Relaxed structures from a DFT study of Tl on Si's site at the Frank partial of interstitial type in Si (Fd-3m)

They can include metastable forms and reference structures, such as a clean host or a free molecule. Learned potentials proposed many of the starting structures, and made any amorphous part.

The defect in the dipole's cell (Si623Tl, charge -1), relaxed in r2SCAN:
624
Lattice="20.0514 -20.3168 -0.0005 20.2121 20.3168 -0.0013 0 0 15.3992" pbc="T T T"
Si 25.357 -12.391 0.019
Si 18.643 -9.764 0.018
Si 14.12 -9.156 0.004
Si 20.89 -9.018 0.037
Si 14.135 -6.767 0.042
Si 25.562 6.798 0.038
Si 18.798 9.021 0.037
Si 25.577 9.187 0.001
Si 21.046 9.772 0.015
Si 14.336 12.401 0.019
Si 25.372 -10.049 0.056
Si 27.657 -9.518 0.099
Si 27.654 -7.136 0.112
Si 20.911 -6.671 0.076
Si 29.92 -6.558 0.126
Si 23.186 -5.989 0.095
Si 16.369 -5.897 0.066
Si 23.231 -3.62 0.133
Si 16.383 -3.517 0.116
Si 25.506 -2.915 0.148
Si 11.798 -2.812 0.119
Si 18.66 -2.737 0.125
Si 21.037 2.749 0.123
Si 27.926 3.038 0.087
Si 23.315 3.533 0.111
Si 16.451 3.604 0.137
Si 23.33 5.915 0.062
Si 16.495 5.98 0.097
Si 9.777 6.563 0.13
Si 18.774 6.669 0.076
Si 12.042 7.142 0.117
Si 12.039 9.523 0.099
Si 14.322 10.057 0.057
Si 29.937 -4.164 0.175
Si 25.376 -0.526 0.231
Si 18.707 -0.364 0.188
Si 20.981 0.376 0.186
Si 14.165 2.894 0.165
Si 9.757 4.166 0.175
Si 14.172 0.473 0.278
Si 11.913 -0.294 0.425
Tl 27.779 0.408 0.514
Si 8.301 -1.338 1.473
Si 31.359 1.324 1.484
Si 6.013 -1.134 1.598
Si 33.652 1.147 1.609
Si 35.853 -1.945 1.74
Si 33.745 -1.115 1.664
Si 5.954 1.127 1.655
Si 3.844 1.957 1.74
Si 37.811 1.979 1.736
Si 22.088 18.352 1.733
Si 19.746 -19.146 1.752
Si 17.56 -15.996 1.838
Si 6.386 -4.765 1.84
Si 8.504 -3.633 1.84
Si 31.184 3.636 1.829
Si 33.3 4.777 1.842
Si 22.13 16.011 1.835
Si 19.942 19.16 1.751
Si 24.117 -16.06 1.869
Si 19.754 -15.204 1.855
Si 26.442 -13.25 1.943
Si 13.079 -13.211 1.868
Si 19.753 -12.873 1.897
Si 15.261 -12.234 1.889
Si 21.987 -12.144 1.919
Si 15.271 -9.876 1.926
Si 10.809 -9.569 1.893
Si 17.498 -9.02 1.946
Si 10.855 -7.192 1.889
Si 33.331 -4.731 1.9
Si 35.626 -4.245 1.87
Si 6.361 4.741 1.897
Si 28.839 7.227 1.891
Si 22.194 9.033 1.944
Si 28.886 9.601 1.894
Si 24.421 9.895 1.923
Si 17.705 12.155 1.918
Si 24.429 12.251 1.886
Si 19.939 12.885 1.896
Si 26.613 13.226 1.865
Si 13.253 13.26 1.944
Si 19.936 15.217 1.854
Si 28.741 -10.439 2.027
Si 22.01 -9.81 1.959
Si 24.285 -9.182 1.983
Si 31.003 -7.497 2.036
Si 24.308 -6.819 2.017
Si 17.516 -6.658 1.988
Si 26.589 -6.195 2.04
Si 12.977 -6.03 1.971
Si 19.777 -5.883 2.005
Si 12.966 -3.594 2.035
Si 19.812 -3.519 2.046
Si 15.227 -2.736 2.048
Si 24.484 2.747 2.03
Si 19.884 3.529 2.044
Si 26.735 3.663 2.026
Si 19.916 5.893 2.004
Si 26.707 6.083 1.987
Si 13.108 6.207 2.045
Si 22.178 6.671 1.983
Si 15.388 6.827 2.019
Si 8.694 7.499 2.039
Si 15.41 9.191 1.984
Si 17.685 9.82 1.959
Si 10.957 10.443 2.028
Si 26.627 -3.785 2.073
Si 22.099 -2.788 2.061
Si 22.103 -0.408 2.133
Si 17.566 0.422 2.121
Si 17.595 2.798 2.065
Si 10.791 3.158 2.135
Si 13.07 3.8 2.081
Si 28.921 -3.186 2.167
Si 15.302 -0.341 2.175
Si 24.366 0.342 2.156
Si 10.876 0.72 2.425
Si 28.918 -0.797 2.567
Si 8.826 -0.067 3.335
Si 30.925 0.072 3.395
Si 5.035 -1.925 3.545
Si 32.584 -1.589 3.603
Si 2.881 -1.156 3.648
Si 36.803 1.171 3.65
Si 7.153 1.597 3.575
Si 34.647 1.936 3.551
Si 20.758 -18.342 3.682
Si 36.846 -1.143 3.668
Si 2.844 1.157 3.664
Si 18.931 18.356 3.682
Si 20.831 -16 3.775
Si 23.047 -15.262 3.797
Si 16.464 -15.23 3.768
Si 16.43 -12.908 3.809
Si 23.078 -12.949 3.84
Si 18.642 -12.1 3.826
Si 11.955 -10.233 3.817
Si 9.706 -6.538 3.803
Si 5.181 -4.214 3.756
Si 9.727 -4.149 3.788
Si 32.252 -3.873 3.825
Si 7.445 3.883 3.818
Si 29.97 4.164 3.779
Si 34.509 4.228 3.756
Si 29.989 6.556 3.801
Si 32.122 7.72 3.796
Si 27.738 10.258 3.819
Si 21.05 12.113 3.825
Si 27.783 12.62 3.797
Si 23.262 12.924 3.807
Si 16.615 12.96 3.84
Si 23.225 15.245 3.766
Si 16.645 15.274 3.797
Si 18.86 16.014 3.774
Si 25.358 -12.392 3.869
Si 25.373 -10.049 3.906
Si 18.649 -9.759 3.867
Si 27.657 -9.517 3.949
Si 14.114 -9.165 3.854
Si 20.897 -9.009 3.887
Si 14.132 -6.773 3.892
Si 20.923 -6.658 3.926
Si 23.202 -5.969 3.945
Si 16.366 -5.9 3.916
Si 23.328 5.912 3.912
Si 16.495 5.98 3.947
Si 18.774 6.669 3.925
Si 25.552 6.815 3.9
Si 18.798 9.021 3.887
Si 25.572 9.199 3.859
Si 12.039 9.523 3.949
Si 21.046 9.772 3.865
Si 14.323 10.057 3.907
Si 14.337 12.4 3.87
Si 27.658 -7.135 3.963
Si 29.93 -6.578 3.989
Si 29.946 -4.193 4.041
Si 23.245 -3.592 3.983
Si 16.38 -3.519 3.967
Si 25.532 -2.883 4.007
Si 11.798 -2.812 3.97
Si 18.657 -2.738 3.975
Si 18.696 -0.365 4.045
Si 20.964 0.377 4.043
Si 21.038 2.749 3.972
Si 27.9 2.824 3.951
Si 14.165 2.893 4.015
Si 23.322 3.527 3.951
Si 16.451 3.604 3.987
Si 9.757 4.166 4.025
Si 9.777 6.562 3.979
Si 12.042 7.142 3.966
Si 25.531 -0.462 4.102
Si 14.172 0.472 4.128
Si 11.912 -0.295 4.274
Si 27.802 0.289 4.301
Si 8.3 -1.337 5.322
Si 6.012 -1.134 5.447
Si 31.417 1.35 5.358
Si 33.763 -1.113 5.535
Si 5.952 1.127 5.505
Si 33.7 1.149 5.473
Si 19.745 -19.145 5.602
Si 35.866 -1.947 5.603
Si 3.843 1.957 5.59
Si 37.81 1.98 5.586
Si 22.088 18.353 5.583
Si 19.941 19.16 5.604
Si 24.118 -16.06 5.719
Si 17.56 -15.995 5.688
Si 19.755 -15.203 5.705
Si 13.08 -13.21 5.718
Si 19.754 -12.872 5.747
Si 15.263 -12.232 5.738
Si 10.807 -9.575 5.741
Si 10.854 -7.196 5.737
Si 6.384 -4.763 5.691
Si 33.334 -4.732 5.75
Si 35.629 -4.247 5.722
Si 8.503 -3.632 5.69
Si 31.19 3.649 5.685
Si 6.362 4.741 5.747
Si 33.308 4.781 5.691
Si 28.839 7.211 5.735
Si 28.885 9.591 5.739
Si 24.427 12.256 5.739
Si 19.939 12.886 5.745
Si 26.612 13.229 5.717
Si 19.936 15.217 5.703
Si 22.129 16.013 5.684
Si 26.442 -13.251 5.793
Si 21.988 -12.143 5.768
Si 15.272 -9.875 5.775
Si 22.011 -9.808 5.809
Si 24.287 -9.18 5.832
Si 17.5 -9.018 5.796
Si 17.518 -6.657 5.836
Si 12.975 -6.033 5.82
Si 26.717 6.048 5.814
Si 22.177 6.668 5.833
Si 22.193 9.032 5.794
Si 15.41 9.19 5.833
Si 17.685 9.82 5.808
Si 24.417 9.901 5.779
Si 17.705 12.155 5.768
Si 13.255 13.258 5.796
Si 28.741 -10.439 5.877
Si 31.007 -7.507 5.895
Si 24.31 -6.816 5.866
Si 26.591 -6.197 5.891
Si 19.781 -5.881 5.854
Si 26.628 -3.788 5.925
Si 12.965 -3.596 5.884
Si 19.813 -3.517 5.895
Si 22.101 -2.787 5.911
Si 15.225 -2.737 5.899
Si 24.472 2.748 5.888
Si 17.595 2.798 5.915
Si 19.885 3.529 5.894
Si 26.733 3.607 5.87
Si 13.07 3.799 5.93
Si 19.915 5.893 5.854
Si 13.108 6.205 5.893
Si 15.388 6.827 5.868
Si 8.694 7.498 5.889
Si 10.959 10.435 5.882
Si 28.908 -3.145 5.984
Si 22.125 -0.409 5.964
Si 15.296 -0.341 6.028
Si 24.396 0.349 6.004
Si 17.56 0.421 5.974
Si 10.791 3.157 5.984
Si 28.816 -0.699 6.3
Si 10.875 0.72 6.273
Si 8.825 -0.067 7.184
Si 30.867 0.083 7.21
Si 5.035 -1.922 7.395
Si 32.54 -1.584 7.44
Si 7.152 1.597 7.425
Si 34.664 1.941 7.418
Si 20.757 -18.342 7.532
Si 2.881 -1.156 7.499
Si 36.853 -1.142 7.528
Si 2.843 1.156 7.514
Si 36.816 1.171 7.508
Si 18.937 18.355 7.538
Si 20.832 -16 7.625
Si 23.048 -15.262 7.646
Si 16.466 -15.228 7.619
Si 5.18 -4.211 7.606
Si 9.726 -4.15 7.637
Si 29.967 4.164 7.635
Si 34.511 4.231 7.609
Si 32.121 7.718 7.645
Si 27.783 12.615 7.644
Si 16.647 15.272 7.649
Si 23.223 15.25 7.616
Si 18.862 16.013 7.626
Si 16.431 -12.906 7.659
Si 23.079 -12.948 7.69
Si 25.358 -12.391 7.718
Si 18.643 -12.098 7.676
Si 11.954 -10.234 7.667
Si 18.649 -9.758 7.717
Si 14.114 -9.166 7.703
Si 20.898 -9.008 7.737
Si 14.133 -6.774 7.741
Si 9.706 -6.54 7.652
Si 32.25 -3.872 7.67
Si 7.444 3.882 7.668
Si 29.986 6.555 7.651
Si 25.564 6.787 7.739
Si 18.796 9.021 7.737
Si 25.578 9.182 7.7
Si 21.044 9.772 7.714
Si 27.739 10.25 7.665
Si 21.049 12.114 7.674
Si 14.339 12.399 7.721
Si 23.258 12.931 7.656
Si 16.617 12.958 7.691
Si 25.374 -10.048 7.755
Si 27.659 -9.519 7.798
Si 27.656 -7.136 7.813
Si 20.923 -6.657 7.776
Si 29.921 -6.558 7.827
Si 23.202 -5.969 7.795
Si 16.367 -5.9 7.765
Si 23.245 -3.592 7.834
Si 16.381 -3.519 7.815
Si 11.797 -2.813 7.819
Si 18.659 -2.739 7.824
Si 21.038 2.75 7.822
Si 27.892 2.827 7.814
Si 23.318 3.529 7.81
Si 16.45 3.604 7.836
Si 23.329 5.911 7.762
Si 16.493 5.98 7.797
Si 9.777 6.561 7.829
Si 18.772 6.67 7.775
Si 12.043 7.136 7.816
Si 12.042 9.513 7.799
Si 14.323 10.055 7.757
Si 29.937 -4.159 7.873
Si 25.532 -2.883 7.859
Si 18.708 -0.366 7.886
Si 20.986 0.376 7.883
Si 14.163 2.894 7.865
Si 9.757 4.165 7.875
Si 25.516 -0.459 7.966
Si 14.166 0.472 7.977
Si 11.908 -0.295 8.124
Si 27.775 0.306 8.134
Si 8.301 -1.337 9.172
Si 31.386 1.347 9.196
Si 6.014 -1.134 9.298
Si 33.674 1.148 9.314
Si 35.839 -1.944 9.447
Si 33.727 -1.114 9.376
Si 5.953 1.127 9.355
Si 3.843 1.957 9.44
Si 37.815 1.981 9.444
Si 22.091 18.353 9.436
Si 19.749 -19.145 9.456
Si 17.563 -15.994 9.537
Si 6.385 -4.764 9.539
Si 8.503 -3.632 9.539
Si 31.188 3.648 9.539
Si 33.305 4.782 9.541
Si 22.13 16.012 9.537
Si 19.945 19.161 9.457
Si 24.117 -16.061 9.569
Si 19.756 -15.203 9.554
Si 26.442 -13.252 9.642
Si 13.079 -13.208 9.568
Si 19.755 -12.872 9.597
Si 15.262 -12.232 9.587
Si 21.989 -12.143 9.618
Si 15.272 -9.875 9.625
Si 10.808 -9.574 9.59
Si 17.5 -9.019 9.645
Si 10.855 -7.195 9.586
Si 33.332 -4.73 9.599
Si 35.627 -4.246 9.569
Si 6.361 4.74 9.597
Si 28.839 7.213 9.587
Si 22.193 9.033 9.641
Si 28.886 9.592 9.588
Si 24.417 9.902 9.615
Si 17.706 12.155 9.619
Si 24.427 12.256 9.581
Si 19.939 12.885 9.596
Si 26.612 13.228 9.563
Si 13.253 13.259 9.643
Si 19.937 15.216 9.555
Si 28.741 -10.442 9.726
Si 22.011 -9.808 9.658
Si 24.286 -9.181 9.682
Si 31.005 -7.51 9.728
Si 24.309 -6.817 9.717
Si 17.518 -6.657 9.686
Si 26.59 -6.2 9.741
Si 12.976 -6.032 9.669
Si 19.78 -5.882 9.704
Si 12.965 -3.596 9.733
Si 19.812 -3.518 9.745
Si 15.225 -2.737 9.747
Si 24.47 2.747 9.745
Si 19.883 3.53 9.743
Si 26.733 3.605 9.736
Si 19.914 5.894 9.702
Si 26.717 6.048 9.67
Si 13.108 6.205 9.746
Si 22.176 6.67 9.681
Si 15.388 6.826 9.719
Si 8.694 7.496 9.738
Si 15.41 9.19 9.684
Si 17.685 9.819 9.66
Si 10.959 10.433 9.722
Si 26.627 -3.791 9.775
Si 28.908 -3.152 9.834
Si 22.1 -2.787 9.762
Si 22.121 -0.41 9.818
Si 17.56 0.421 9.814
Si 17.594 2.798 9.763
Si 10.791 3.157 9.834
Si 13.07 3.799 9.781
Si 15.297 -0.341 9.871
Si 24.39 0.35 9.869
Si 28.809 -0.704 10.117
Si 10.875 0.719 10.125
Si 8.825 -0.067 11.035
Si 30.846 0.09 11.065
Si 5.039 -1.925 11.245
Si 32.518 -1.579 11.293
Si 2.886 -1.156 11.35
Si 7.153 1.597 11.275
Si 34.644 1.938 11.262
Si 20.761 -18.342 11.384
Si 36.84 -1.143 11.37
Si 2.847 1.156 11.366
Si 36.801 1.171 11.354
Si 18.927 18.356 11.383
Si 20.831 -16 11.475
Si 23.047 -15.263 11.496
Si 16.467 -15.228 11.466
Si 16.43 -12.906 11.508
Si 23.077 -12.95 11.54
Si 18.643 -12.099 11.525
Si 11.955 -10.232 11.517
Si 9.707 -6.538 11.501
Si 5.182 -4.214 11.456
Si 9.727 -4.149 11.486
Si 32.246 -3.873 11.518
Si 7.444 3.883 11.518
Si 29.967 4.169 11.487
Si 34.512 4.231 11.456
Si 29.988 6.56 11.503
Si 32.122 7.722 11.495
Si 25.572 9.2 11.54
Si 27.739 10.258 11.511
Si 21.051 12.113 11.524
Si 27.783 12.62 11.492
Si 23.262 12.924 11.506
Si 16.615 12.96 11.541
Si 23.226 15.245 11.466
Si 16.643 15.274 11.498
Si 18.859 16.013 11.475
Si 25.356 -12.394 11.567
Si 25.371 -10.052 11.604
Si 18.648 -9.759 11.566
Si 27.656 -9.524 11.647
Si 14.115 -9.165 11.552
Si 20.896 -9.01 11.586
Si 14.132 -6.773 11.591
Si 20.922 -6.659 11.625
Si 23.2 -5.972 11.645
Si 16.366 -5.9 11.615
Si 23.326 5.915 11.61
Si 16.495 5.98 11.647
Si 18.774 6.669 11.625
Si 25.551 6.816 11.574
Si 18.798 9.02 11.587
Si 12.039 9.523 11.649
Si 21.046 9.772 11.565
Si 14.322 10.056 11.606
Si 14.336 12.4 11.569
Si 27.654 -7.145 11.661
Si 29.924 -6.585 11.66
Si 29.942 -4.205 11.707
Si 23.244 -3.595 11.684
Si 16.379 -3.52 11.665
Si 25.531 -2.888 11.71
Si 11.798 -2.812 11.668
Si 18.656 -2.74 11.673
Si 18.693 -0.366 11.73
Si 20.959 0.377 11.723
Si 21.034 2.75 11.672
Si 27.897 2.823 11.677
Si 14.165 2.894 11.715
Si 23.316 3.532 11.664
Si 16.451 3.604 11.686
Si 9.757 4.166 11.725
Si 9.777 6.562 11.679
Si 12.041 7.142 11.666
Si 25.518 -0.464 11.822
Si 14.173 0.472 11.827
Si 11.913 -0.295 11.974
Si 27.787 0.28 11.975
Si 8.302 -1.338 13.023
Si 6.015 -1.134 13.148
Si 31.366 1.364 13.052
Si 33.722 -1.11 13.221
Si 5.955 1.127 13.206
Si 33.656 1.154 13.166
Si 19.744 -19.146 13.303
Si 35.835 -1.941 13.294
Si 3.846 1.958 13.291
Si 37.808 1.979 13.288
Si 22.09 18.352 13.282
Si 19.943 19.16 13.301
Si 24.118 -16.06 13.419
Si 17.559 -15.996 13.387
Si 19.753 -15.205 13.404
Si 13.084 -13.202 13.417
Si 19.751 -12.874 13.447
Si 15.265 -12.229 13.437
Si 10.808 -9.569 13.439
Si 10.855 -7.192 13.436
Si 6.386 -4.766 13.39
Si 33.329 -4.731 13.446
Si 35.623 -4.243 13.419
Si 8.504 -3.634 13.389
Si 31.197 3.67 13.39
Si 6.362 4.741 13.447
Si 33.312 4.789 13.388
Si 28.839 7.226 13.432
Si 28.885 9.601 13.435
Si 24.429 12.251 13.435
Si 19.939 12.885 13.445
Si 26.614 13.226 13.414
Si 19.936 15.216 13.403
Si 22.13 16.01 13.385
Si 26.442 -13.251 13.492
Si 21.986 -12.147 13.467
Si 15.273 -9.872 13.474
Si 22.007 -9.813 13.508
Si 24.282 -9.187 13.531
Si 17.5 -9.018 13.495
Si 17.517 -6.657 13.535
Si 12.977 -6.03 13.519
Si 26.704 6.084 13.493
Si 22.178 6.671 13.533
Si 22.194 9.033 13.493
Si 15.41 9.191 13.533
Si 17.685 9.819 13.509
Si 24.421 9.895 13.471
Si 17.705 12.155 13.468
Si 13.251 13.259 13.492
Si 28.74 -10.439 13.577
Si 31.001 -7.497 13.585
Si 24.303 -6.826 13.567
Si 26.583 -6.209 13.587
Si 19.777 -5.884 13.553
Si 26.629 -3.805 13.619
Si 12.966 -3.594 13.584
Si 19.81 -3.52 13.594
Si 28.918 -3.199 13.649
Si 22.096 -2.791 13.611
Si 15.226 -2.736 13.598
Si 22.091 -0.411 13.646
Si 17.595 2.798 13.614
Si 24.472 2.75 13.596
Si 19.883 3.529 13.594
Si 26.72 3.67 13.561
Si 13.07 3.8 13.63
Si 19.916 5.893 13.553
Si 13.108 6.207 13.594
Si 15.388 6.827 13.569
Si 8.694 7.498 13.589
Si 10.956 10.442 13.577
Si 15.301 -0.341 13.725
Si 24.341 0.346 13.695
Si 17.566 0.422 13.67
Si 10.791 3.158 13.684
Si 28.886 -0.83 13.837
Si 10.877 0.72 13.974
Si 8.827 -0.068 14.885
Si 30.828 0.047 14.877
Si 5.037 -1.925 15.095
Si 32.528 -1.589 15.144
Si 7.155 1.597 15.125
Si 34.644 1.936 15.11
Si 20.758 -18.342 15.231
Si 2.882 -1.157 15.198
Si 36.847 -1.143 15.213
Si 2.845 1.156 15.214
Si 36.801 1.171 15.202
Si 18.932 18.356 15.229
Si 20.831 -16 15.325
Si 23.047 -15.262 15.346
Si 16.462 -15.231 15.318
Si 5.182 -4.214 15.305
Si 9.727 -4.15 15.337
Si 34.507 4.228 15.308
Si 29.995 4.254 15.33
Si 32.136 7.747 15.345
Si 27.784 12.616 15.344
Si 23.225 15.245 15.315
Si 16.643 15.274 15.346
Si 18.859 16.013 15.324
Si 16.427 -12.91 15.359
Si 23.078 -12.949 15.39
Si 18.639 -12.104 15.376
Si 11.962 -10.215 15.367
Si 9.707 -6.539 15.352
Si 32.248 -3.877 15.37
Si 7.445 3.883 15.368
Si 30.009 6.613 15.352
Si 27.74 10.253 15.365
Si 21.05 12.113 15.374
Si 23.262 12.924 15.356
Si 16.615 12.96 15.389
